* Y6WO12 [R-3], W 4f core level, reference: tungsten, in space group 229: r²SCAN binding energy relative to the valence band maximum 33.48 eV, core-level ΔEb 2.08 eV, initial-state core-level shift 0.61 eV, screening contribution to the core-level shift 1.47 eV
* Pb₂O₃ [#14], Pb 4f level, reference: lead, in space group 225: r²SCAN binding energy relative to the valence band maximum 136.29 eV, core-level ΔEb -0.61 eV, initial-state core-level shift -1.86 eV, screening contribution to the core-level shift 1.24 eV
* pyrochlore Y₂Ti₂O₇, Y 3d5/2 level: HSE binding energy relative to the valence band maximum 153.69 eV
* Zn2Mo3O8 [P63mc], Mo 3d core level, reference: molybdenum, in space group 229: r²SCAN binding energy relative to the valence band maximum 229.13 eV, core-level ΔEb 1.23 eV, initial-state core-level shift 0.36 eV, screening contribution to the core-level shift 0.87 eV
* alpha-TeO₂ [#92], Te 3d level, reference: NiTe2, in space group 164: r²SCAN binding energy relative to the valence band maximum 574.85 eV, core-level ΔEb 2.23 eV, initial-state core-level shift 0.32 eV, screening contribution to the core-level shift 1.91 eV
* ordered Sc₀.₁₂₅Ga₀.₈₇₅N [#8], Sc 2p3/2 level: HSE binding energy relative to the valence band maximum 397.03 eV
* chalcopyrite CdSiP₂, Cd 3d level, reference: cadmium, in space group 194: r²SCAN binding energy relative to the valence band maximum 404.35 eV, core-level ΔEb -0.85 eV, initial-state core-level shift -1.44 eV, screening contribution to the core-level shift 0.60 eV
* rhombohedral BiFeO₃ [#161], Bi 4f7/2 level: HSE binding energy relative to the valence band maximum 155.36 eV